Na2HfI6 (R-3), sheet, 1 layer; rev-vdW-DF2; enthalpy of formation -1.3 eV/atom
TiMnTe8 (P422); hybrid DFT (HSE06) (remark: doubtful: it relaxed to a cell whose proportions differ from the given one's by over 8%); enthalpy of formation -0.3 eV/atom
EuSeS (Cm); DFT (r2SCAN) (remark: doubtful: it includes the strain energy of another functional's geometry); enthalpy of formation -1.6 eV/atom
In4TeSe2S (Pm); DFT (r2SCAN) (remark: doubtful: it includes the strain energy of another functional's geometry); enthalpy of formation -0.6 eV/atom
Na4SiCN4 (C2/m); AM05 (remark: doubtful: it includes the strain energy of another functional's geometry); enthalpy of formation -0.2 eV/atom
AsP (P2_1/m), nanosheet, 1-layer-thick film; rVV10; enthalpy of formation 0.2 eV/atom
NbW6CN6 (P3m1); DFT (r2SCAN); enthalpy of formation -0.4 eV/atom
BaAlInPo4 (I222); DFT-LDA; enthalpy of formation -0.6 eV/atom